Calculated properties

Ca-Ni-Cu compound CaNiCu4 [P-6m2]; r²SCAN (remark: metallic, and in good metals electrons carry most of the heat); Wiedemann–Franz estimate of κ_e at T = 300 K 100 W/(m·K); B/G 2.19; longitudinal sound velocity v_L 5.16 km s⁻¹; transverse sound velocity 2.75 km s⁻¹; mean sound velocity v_m 3.07 km s⁻¹; Debye temperature (Θ_D) 376 K; amorphous limit of the lattice thermal conductivity 1.0 W/(m·K)
TaVSn [I4mm]; r²SCAN; D(E_F) 0.39 per eV per atom
F1 Hf1 N1 [R-3m]; HSE06; calculated smallest direct gap 3.64 eV; calculated band gap including spin-orbit coupling 3.63 eV; calculated minimum direct band gap with spin-orbit coupling 3.63 eV
La-Ir compound La3Ir2 [P-3m1]; r²SCAN; orbital-resolved DOS at E_F for La 5d (eV⁻¹ per La atom) 0.67; orbital-resolved DOS at E_F for La 4f (eV⁻¹ per La atom) 0.063; orbital-resolved DOS at E_F for Ir 5d (eV⁻¹ per Ir atom) 0.22
Sc-Zn-Ga compound Sc2ZnGa [Fm-3m]; r²SCAN; formation enthalpy -0.56 eV/atom
Ra2MnAs2 (radium manganese arsenide) [Ibam]; r2SCAN+rVV10; mean Bader atomic volume of radium 34.2 Å³; mean Bader atomic volume of manganese 14.5 Å³; mean Bader atomic volume of arsenic 40.0 Å³
SrAl2Si2 (strontium aluminum silicide) [P-3m1]; r²SCAN; R(450 nm) 50 %; R(550 nm) 43 %; R(633 nm) 42 %; R(650 nm) 42 %
B7 Cl7 Pr8 [P-1]; r²SCAN; elastic stiffness C24 2.2 GPa; elastic stiffness C25 -0.1 GPa; elastic stiffness C26 0.0 GPa; elastic stiffness C34 6.7 GPa; elastic stiffness C35 -0.2 GPa; elastic stiffness C36 -0.1 GPa
Hf-Ti-Mo-Pt compound HfTiMoPt [F-43m]; r²SCAN; Hf 5d orbital occupancy per atom 3.0; band center ε_5d − E_F of occupied Hf states -2.89 eV; Ti 3d orbital occupancy per atom 2.7; band center ε_3d − E_F of occupied Ti states -2.13 eV; Mo 4d orbital occupancy per atom 5.6; band center ε_4d − E_F of occupied Mo states -1.80 eV
K1 O8 Rh1 Se2 [R-3]; r2SCAN + SOC; valence-band spin splitting Δ_v 0.00 meV; spin-splitting parameter α of the valence band 0.00 eV Å; spin splitting of the conduction band 0.00 meV; spin-splitting coefficient α_CB 0.00 eV Å
C5H12N2O [P21/c]; r2SCAN+rVV10; C 2p orbital occupancy per atom 2.8; mean energy of the filled carbon 2p states measured from the valence band edge -4.64 eV; H 1s orbital occupancy per atom 0.7; mean energy of the filled hydrogen 1s states measured from the valence band edge -5.30 eV; O 2p orbital occupancy per atom 4.8; mean energy of the filled oxygen 2p states measured from the valence band edge -2.68 eV
In2CrTe4 (indium chromium telluride) [P-3m1]; r2SCAN+rVV10; electric field gradient (EFG) V_zz at indium nuclei -6.89 ×10²¹ V/m²; asymmetry parameter of the electric field gradient at In 0.00; size of the In NMR quadrupolar coupling C_Q 129 MHz; highest zero-field quadrupole resonance frequency of the In nuclei 21.4 MHz; electric field gradient (EFG) V_zz at chromium nuclei 0.28 ×10²¹ V/m²; asymmetry parameter of the electric field gradient at Cr 0.00
Sc-Hf-Mn compound ScHfMn4 [F-43m]; r²SCAN; electronic density of states N(E_F) with SO coupling 0.63 per eV per atom; cohesive energy with SOC 3.95 eV/atom
MgZnTe2 (magnesium zinc telluride) [Pmn21]; r2SCAN + SOC; valence-band spin splitting Δ_v 0.00 meV; spin splitting of the conduction band 0.00 meV; spin-splitting coefficient α_CB 0.08 eV Å
B2 Co5 Ge1 Zn2 [P4/mbm]; r²SCAN; largest magnetic moment from the spin density integrated over an atomic sphere 0.35 μ_B; mean spin-splitting energy over the uppermost 1 eV of the occupied bands 0.026 eV; average spin splitting in the lowest 1 eV of unoccupied states 0.033 eV; maximal spin polarization P of the charge current 6 %
Zr-In-Al compound Zr6In2Al [P-62m]; r²SCAN; intraband plasma frequency 3.59 eV; Fermi-surface rms average of v_F 3.45 ×10⁵ m/s; resistivity–mean free path product (ρλ) 13.9 ×10⁻¹⁶ Ω m²; smallest principal plasma frequency 1.66 eV; Drude plasma energy (maximum over directions) 5.76 eV; figure of merit ρλ along the optimal transport axis 5.71 ×10⁻¹⁶ Ω m²